DFT results

evGW0@PBEsol gives GeF4 in C2/c a calculated minimum vertical band gap of 11.15 eV.
PBEsol gives W2GaNaO8 in #164 a frequency of the lowest Γ-point optical mode (negative values denote imaginary frequencies) of 37.70 1/cm, a mean high-frequency relative permittivity of 3.254, an optical absorption threshold at 10 per micron of 4.763 eV, a reflectance (589 nm) of 11.97 %, a real refractive index (589 nm) of 2.058 and an absorption index k at 589 nm of 0.000.
HSE06 gives Cu3Au-type InNi3 (+1.5% shear strain between [001] and [110]) a density of states N(E) averaged over approximately EF ± 0.2 eV of 0.321 states/eV per atom, a degree of spin polarisation around EF of -3.71 %, a max. atomic spin moment ms of 0.573 μB, an E_strain of 0.931 meV/atom and a shear stress of 1.515 GPa.
PBEsol predicts that ErIrSi3 in I4mm (+0.8% uniaxial strain along [001]) has a cell volume per atom of 16.8 Å³ per atom.